First-principles data

According to ωB97M-V/SMD//B3LYP-D4, the cleavage by HF₂⁻ of the Si–N bond of Si(SiH₃)₃–NHSiH₃, a silicon-rich silicon nitride cluster, in aqueous medium (extra explicit waters: 3, etchant: 1 M, mechanism: associative) (remark: this method missed its lab check; ωB97M-V's Si-N barriers are far below those from measured etch rates) has a gas-phase ΔE_el part of the activation Gibbs energy at 25 °C of -46.8 kJ mol⁻¹, a continuum solvation component of the Gibbs free energy barrier at 25 °C of 33.6 kJ mol⁻¹, a ZPE correction to the activation free energy at 25 °C of 4.7 kJ mol⁻¹, a thermal contribution to the activation enthalpy (excluding zero-point energy) at 25 °C of 1.2 kJ mol⁻¹ and an entropic contribution (−TΔS‡) to the Gibbs free energy of activation at 25 °C of 51.9 kJ mol⁻¹.